When a-Si<sub>0.7</sub>Y<sub>0.24</sub>Al<sub>0.06</sub>O<sub>0.74</sub>N<sub>0.74</sub> is calculated with r2SCAN+rVV10 (remark: a learned potential made the glass; this method failed its lab check; its conductivities tend to be low), the vibrational thermal conductivity at 600 K in the Allen–Feldman model is 1.14 W m⁻¹ K⁻¹.